Calculated properties

With PBE0-D3(BJ), we obtain for gaseous [Pb(NMe2)2]2 a shortest Pb-N bond length (center to ligand) of 2.156 Å, a longest Pb-N bond length, centre to ligand of 2.385 Å, an intrinsic atomic orbital charge on the central Pb of 0.70 e, a Q_Bader of the central Pb of 1.07 e and an internuclear distance between the central atoms of 3.578 Å.
With PBE0-D3(BJ), we obtain for gaseous Pb(NMe2)3 a shortest Pb-N bond length (center to ligand) of 2.204 Å, a longest Pb-N bond length, centre to ligand of 2.288 Å, an intrinsic atomic orbital charge on the central Pb of 0.70 e and a Q_Bader of the central Pb of 1.08 e.